First-principles data

According to r2SCAN+rVV10, orthorhombic BiVO4(010) on Ca3VN3(100) has a work of separation of 1.15 J/m², a shortest distance across of 2.23 Å and an interface dipole of 2.80 eV.

According to r2SCAN with HSE06 band edges, PdSi in contact with SiGe(110) has an electron barrier of 0.85 eV and a hole barrier of 0.19 eV.